DFT results

Within DFT (PBE), magnesium dioxide (P4₂/mnm, no. 136) is found to have a density of electronic states g(E) within roughly 0.2 eV on either side of the Fermi level of 1.644 states/eV per atom and an energy relative to the Pa-3 phase of 840.0 meV/atom.

ruthenium tetraboride (Pnnm, no. 58) (constrained to the FeB₄ lattice) was studied in revTPSS, where its density of electronic states g(E) within roughly 0.2 eV on either side of the Fermi level equals 0.222 states/eV per atom.

Measurements on OsB2 (Pmmn) find a melting point of 1870 °C. Within DFT (r2SCAN), orthorhombic osmium diboride is found to have a density of electronic states g(E) within roughly 0.2 eV on either side of the Fermi level of 0.185 states/eV per atom and a melting point of 2131 K.

SnCoCuAg (F-43m, no. 216) (constrained to the AgCuAuSn lattice) was studied in rSCAN, where its density of electronic states g(E) within roughly 0.2 eV on either side of the Fermi level equals 0.333 states/eV per atom, its avg. Fermi velocity v_F equals 7.723 10⁵ m/s, its spin polarization P close to the Fermi level equals -26.67 % and its max. atomic spin moment m_s equals 1.784 μ_B.

Within DFT (r2SCAN), lithium vanadium disulfide (P-3m1, no. 164) (remark: not the ground state) is found to have a density of electronic states g(E) within roughly 0.2 eV on either side of the Fermi level of 0.326 states/eV per atom, an avg. Fermi velocity v_F of 1.131 10⁵ m/s, a spin polarization P close to the Fermi level of 100 % and a max. atomic spin moment m_s of 1.741 μ_B.

Within GFN1-xTB (tight binding), zirconium(IV) selenide (P-3m1, no. 164) (under an applied pressure of 2 GPa) (remark: doubtful: it relaxed to a cell whose proportions differ from the given one's by over 8%) is found to have a density of electronic states g(E) within roughly 0.2 eV on either side of the Fermi level of 0.203 states/eV per atom and an avg. Fermi velocity v_F of 1.164 10⁵ m/s.

lanthanum hexaboride (Pm-3m, no. 221) (under an applied pressure of 2.5 GPa) was studied in DFT (PBEsol), where its density of electronic states g(E) within roughly 0.2 eV on either side of the Fermi level equals 0.124 states/eV per atom.

Pd3Ni5 (Pm) was studied in AM05, where its density of electronic states g(E) within roughly 0.2 eV on either side of the Fermi level equals 1.980 states/eV per atom, its spin polarization P close to the Fermi level equals -79.92 % and its max. atomic spin moment m_s equals 0.757 μ_B.

Zn₅Ge (R32, no. 155) was studied in DFT (PBE), where its density of electronic states g(E) within roughly 0.2 eV on either side of the Fermi level equals 0.223 states/eV per atom.

AgMo (Pm-3m, no. 221) was studied in DFT (PBEsol), where its density of electronic states g(E) within roughly 0.2 eV on either side of the Fermi level equals 1.340 states/eV per atom and its energy relative to the P21/m phase equals 555.0 meV/atom.

Within revPBE, NiPt₂Fe (P4/mmm, no. 123) (under +0.75% shear between [100] and [001]) is found to have a density of electronic states g(E) within roughly 0.2 eV on either side of the Fermi level of 0.785 states/eV per atom, an avg. Fermi velocity v_F of 3.684 10⁵ m/s, a spin polarization P close to the Fermi level of -54.73 % and a max. atomic spin moment m_s of 3.259 μ_B.

Within DFT (PBEsol), Sn3Al (P4/mmm) is found to have a density of electronic states g(E) within roughly 0.2 eV on either side of the Fermi level of 0.495 states/eV per atom.

Within optB88-vdW, MoNbS4 (P-6m2) is found to have a density of electronic states g(E) within roughly 0.2 eV on either side of the Fermi level of 0.440 states/eV per atom.

Within DFT (r2SCAN), W₃GeSi₅ (Fmm2, no. 42) (under an applied pressure of 12 GPa) (remark: doubtful: the average over energy may be far from the value at the Fermi level itself, and can even change the other way) is found to have a density of electronic states g(E) within roughly 0.2 eV on either side of the Fermi level of 0.068 states/eV per atom.

PtNiSi2 (Pmn21) (+1% uniaxial strain along [010]) was studied in AM05, where its density of electronic states g(E) within roughly 0.2 eV on either side of the Fermi level equals 0.262 states/eV per atom.

AlCuAgPt (F-43m, no. 216) was studied in DFT-LDA, where its density of electronic states g(E) within roughly 0.2 eV on either side of the Fermi level equals 0.313 states/eV per atom and its avg. Fermi velocity v_F equals 10.77 10⁵ m/s.

TiSeTe (P-3m1, no. 164) (-1% (0001) biaxial strain) was studied in DFT-LDA, where its density of electronic states g(E) within roughly 0.2 eV on either side of the Fermi level equals 0.598 states/eV per atom, its E_strained − E_unstrained equals 1.754 meV/atom and its average in-plane normal stress (+ tensile, − compressive) equals -0.988 GPa.

A freestanding sheet of iron dichloride (constrained to the FeBr₂ lattice) was studied in MS2, where its density of electronic states g(E) within roughly 0.2 eV on either side of the Fermi level equals 1.038 states/eV per atom, its spin polarization P close to the Fermi level equals -100 % and its max. atomic spin moment m_s equals 3.517 μ_B.

Within DFT (PBEsol), tetragonal perovskite NbSrO₃ (I4/mcm, no. 140) is found to have a density of electronic states g(E) within roughly 0.2 eV on either side of the Fermi level of 0.239 states/eV per atom.

1T-PdS2 (P-3m1) was studied in r2SCAN+rVV10, where its density of electronic states g(E) within roughly 0.2 eV on either side of the Fermi level equals 0.240 states/eV per atom and its avg. Fermi velocity v_F equals 3.747 10⁵ m/s.

Within WC, NbTi₂ (P-3m1, no. 164) is found to have a density of electronic states g(E) within roughly 0.2 eV on either side of the Fermi level of 1.368 states/eV per atom.

Within DFT (PBEsol), ScVLi₂O₄ (P2/m, no. 10) is found to have a density of electronic states g(E) within roughly 0.2 eV on either side of the Fermi level of 0.386 states/eV per atom, a spin polarization P close to the Fermi level of 100 % and a max. atomic spin moment m_s of 1.760 μ_B.

Within DFT (PBEsol), WC-type VN (P-6m2) (remark: doubtful) is found to have a density of electronic states g(E) within roughly 0.2 eV on either side of the Fermi level of 0.151 states/eV per atom.

MoZrP₂ (Imm2, no. 44) (uniaxial [001] strain of +1.5%, laterally clamped) was studied in optB88-vdW, where its density of electronic states g(E) within roughly 0.2 eV on either side of the Fermi level equals 0.326 states/eV per atom, its E_strained − E_unstrained equals 2.915 meV/atom and its uniaxial stress (+ tensile, − compressive) equals 3.490 GPa.

ZrTiN2 (R-3m) (-2.4% uniaxial strain along [11-20]) was studied in DFT (PBE), where its density of electronic states g(E) within roughly 0.2 eV on either side of the Fermi level equals 0.399 states/eV per atom, its E_strained − E_unstrained equals 7.478 meV/atom and its uniaxial stress (+ tensile, − compressive) equals -9.199 GPa.

In₂PSb (Cm, no. 8) was studied in MS2, where its density of electronic states g(E) within roughly 0.2 eV on either side of the Fermi level equals 0.411 states/eV per atom.

PtCo₃Fe₄ (Im-3m, no. 229) was studied in r2SCAN+rVV10, where its density of electronic states g(E) within roughly 0.2 eV on either side of the Fermi level equals 0.760 states/eV per atom, its spin polarization P close to the Fermi level equals -62.33 % and its max. atomic spin moment m_s equals 3.143 μ_B.

NbTiLaKO₆ (F-43m, no. 216) was studied in LDA (VWN), where its density of electronic states g(E) within roughly 0.2 eV on either side of the Fermi level equals 0.211 states/eV per atom.

NbTaC₂ (P-6m2, no. 187) (-0.8% (0001) biaxial strain) was studied in DFT (PBE), where its density of electronic states g(E) within roughly 0.2 eV on either side of the Fermi level equals 0.409 states/eV per atom and its avg. Fermi velocity v_F equals 6.384 10⁵ m/s.

HfWSTe₃ (P3m1, no. 156) (constrained to the WMoSTe₃ lattice) was studied in rev-vdW-DF2, where its density of electronic states g(E) within roughly 0.2 eV on either side of the Fermi level equals 0.477 states/eV per atom.

BSi2N (Pmm2) was studied in PBE+D3, where its density of electronic states g(E) within roughly 0.2 eV on either side of the Fermi level equals 0.179 states/eV per atom and its avg. Fermi velocity v_F equals 8.086 10⁵ m/s.

MgZn2Se3 (Immm) was studied in DFT (PBE) (remark: doubtful), where its density of electronic states g(E) within roughly 0.2 eV on either side of the Fermi level equals 0.089 states/eV per atom.